First-principles data

* amorphous Ga-Zn oxide (Ga:Zn = 1:5), O atom (bonded to 4 Zn; 2.52 Å from the defect) at an O vacancy (charge +2; the missing O was bonded to 1 Ga and 2 Zn; nearest metals Zn at 1.8 Å, Zn at 1.8 Å, Ga at 2.9 Å, Zn at 3.1 Å and Zn at 3.5 Å): DFT (r2SCAN) (remark: not checked against measurements; a learned potential made the glass; without the cell's charged background, about 0.2 eV higher per unit of positive charge; with the core hole its sign may differ) O 1s binding energy shift without final-state effects, relative to the O average in the defect-free film 0.01 eV, O 1s BE shift (initial state only, same atom, defective minus pristine) 0.47 eV
* gaseous [InCl3]2, name: indium trichloride dimer: G0W0@ωB97X-D3(BJ)//ωB97X-D3(BJ) (remark: not checked against measurements) BE of occupied level 14 (levels counted from the highest, degeneracies grouped) 26.9 eV, BE of occupied level 15 (levels counted from the highest, degeneracies grouped) 26.9 eV, BE of occupied level 16 (levels counted from the highest, degeneracies grouped) 27.2 eV
* Cu(111) (clean surface), surface Cu atom (bonded to 9 Cu, and to Cl of the adsorbate; level with the adsorbate-free surface's top heavy atom; one of 3 alike) beside the adsorbed product of the step BCl3 → BCl2* + Cl*, coverage 1.14 per nm²: r2SCAN ΔSCF on r2SCAN+rVV10 geometries (remark: its lab check passed, but had no case like this; the product may have lower forms) binding energy of the Cu 2p3/2 photoemission line (zero at the Fermi level, calibrated using one measured line) 932.59 eV, ΔBE(Cu 2p3/2) vs. the substrate peak -0.21 eV, ΔBE_initial(Cu 2p3/2) vs. substrate peak -0.35 eV, final-state component of the Cu 2p3/2 CLS (referenced to the substrate line) 0.14 eV
* hydroxylated (-111) face of monoclinic-phase ZrO2 bearing 4.5 bridging OH groups per square nanometer, surface Zr atom (bonded to 6 O, and to O of the adsorbate; 1.6 Å below the adsorbate-free surface's top heavy atom; one of 2 alike) beside intact adsorbed Si(nPr)(OMe)3, coverage 0.75 per nm²: r2SCAN+rVV10 (remark: a bond of the surface opens) smallest bond length d(Zr–O) 2.04 Å, length of the longest zirconium–oxygen bond 2.28 Å, Zr–O bond length to the adsorbate 2.26 Å
* unmodified TiN (100) surface, ordered monolayer of the carboxylic acid C12H25NO2 (R-COOH → RCOO* + ½ H2, R = 11-aminoundecyl), 3.74 molecules per nm², 1 per cell: rev-vdW-DF2 (remark: this kind of calculation missed its lab check; such changes were mostly too negative) work function change upon coating -0.32 eV
* gaseous SeBr4, name: selenium tetrabromide: binary-encounter-Bethe (BEB) theory on G0W0 levels//ωB97X-D3(BJ) (remark: this method missed its lab check) total electron ionization (EI) cross-section maximum 22.0 Å²
* a-Ga-Zn-O (cation ratio Ga:Zn = 5:1), O atom (bonded to 3 Ga; 3.65 Å from the defect) at an O vacancy holding two H (charge +2; as one H on metal and a hydroxyl; the missing O was bonded to 3 Ga; nearest metals Ga at 1.6 Å, Ga at 2.6 Å, Ga at 3.0 Å, Ga at 3.3 Å and Ga at 3.3 Å): DFT (r2SCAN) (remark: not checked against measurements; a learned potential made the glass; without the cell's charged background, about 0.2 eV higher per unit of positive charge; with the core hole its sign may differ) O 1s binding energy shift without final-state effects, relative to the O average in the defect-free film -0.09 eV, O 1s BE shift (initial state only, same atom, defective minus pristine) 0.00 eV
* RuSi [Pm-3m], Co substitutional on Ru (CoRu): PBEsol on r2SCAN geometries (remark: a structure wasn't relaxed in its final electronic state) μ(Co) 0 μB
* (-111) surface of monoclinic HfO2, hydroxylated with 2.3 terminal and 2.3 bridging OH plus 2.3 H2O per nm², reaction O-H* + MoO2Cl2 → O-MoO2Cl* + HCl (first ligand exchange), 1.31 nm² cell: RPBE//r2SCAN+rVV10 (remark: not checked against measurements; includes a rearrangement of the surface; other bonds change too) reactant adsorption energy (negative if bound) -0.07 eV
* amorphous In2O3, O atom (bonded to 4 In at 2.12 to 2.28 Å) (the lower in coupling of 2 such), defect-free, quenched sample 7: r2SCAN with semicore states (remark: such values missed their lab check; a learned potential made the glass) C_Q (e²qQ/h) of ¹⁷O 1.54 MHz
* COOH adsorbate on NiAl(100), Al-terminated: r2SCAN+rVV10//rev-vdW-DF2 (remark: the same calculation in rev-vdW-DF2 missed its lab check) energy of formation from H2O(g), CH4(g) and H2(g) 0.47 eV
* Ru(C5H4C2H5)2 adsorbed on a bare Ta(110) slab, coverage 0.81 per nm², intact: vdW-DF2 (remark: the same calculation in r2SCAN+rVV10 missed its lab check; partly dissociated, with a bond stretched by over 18%; at best metastable, as a reacted form is lower in r2SCAN+rVV10) adsorption energy (negative if bound) -2.73 eV